{"compound": "ZnAu2F8", "space_group": "P21/c", "system": "interstitial F, in the growth that favours it most", "method": "r2SCAN with HSE06 band edges", "formation energy with Fermi level in mid gap [eV]": 1.83}
{"compound": "B1 Mn1 O4 Sr1 (1 0 1) surface", "space_group": "Pnma", "system": "terminated by O (out of SrO3), with B, SrO2 (out of SrO3) and Sr beneath, from the bulk band edges", "method": "HSE06", "ionization energy [eV]": 5.4}
{"compound": "Al1 Ho2 (1 0 0) surface", "space_group": "Pnma", "system": "terminated by half a plane of Ho, with Ho beneath", "method": "r2SCAN", "work function [eV]": 2.7}
{"compound": "Cu2 Mo1 O4 (1 1 0) surface", "space_group": "Fddd", "system": "O-terminated, with Cu2MoO2 beneath, from the bulk band edges", "method": "r2SCAN", "ionization energy [eV]": 5.8}